Formula, Symmetry, Case, Method, Result
TiSnS₃(001), Pnma, "outermost layer S, subsurface Sn, from the bulk band edges", HSE06 hybrid DFT, ionization potential (IP) 5.4 eV
Cd8Te7Se, F-43m, interstitial Te, HSE06 hybrid DFT, zero-phonon line energy E_ZPL for capture of an electron by the defect with charge +1 1.14 eV; Franck-Condon shift dFC for capture of an electron by a center of charge +1 0.28 eV; average vibrational quantum for electron capture by a centre of charge +1 17 meV; classical electron capture barrier ΔEb (initial charge +1) 0.67 eV; photoluminescence peak energy for radiative recombination of a conduction-band electron with the defect in charge state +1 0.86 eV; free-to-bound emission linewidth at 300 K (electron capture in charge state +1) 0.29 eV
Sn3Se4, C2/m, "(100) surface, ending in half a plane of Sn over 2 Se", r2SCAN+rVV10, displacement of surface tin atoms away from the middle of the slab -0.01 Å
indium antimonide-I(100), -, "outermost layer a half-occupied layer of In, subsurface Sb", r2SCAN+rVV10, surface formation energy 0.7 J/m²